Task: estimate the DSH result for Rb3LiAg2Bi2 (Pm).
Answer: computed band gap Eg 1.17 eV

Task: estimate the PET-OMAD-S (machine-learned potential) result for Hg8S6TeSe (Pm).
Answer: V/N 26.8 A^3/atom